{"compound": "N transport along the (11-21)/[1-100] symmetric tilt grain boundary in hexagonal close-packed Ru", "method": "DFT (PBEsol)", "remark": "the same calculation in r2SCAN missed its lab check", "segregation energy from its most stable site in bulk Ru (negative if bound) [eV]": -0.53}